Calculated properties

According to r2SCAN+D3(BJ), Al$_3$InAs$_3$Sb in R3m, No. 160 has a theoretical maximum gap around the Fermi energy of 0.935 eV and a theoretical HOMO-LUMO gap of 0.935 eV. At the DFT-PBEsol level, a S$_{\mathrm{N}}$ center in Ti$_3$CAsN in P$\bar{3}$m1, No. 164 (on 1 of 8 sublattice sites) shows a substitutional energy of 2.10 eV.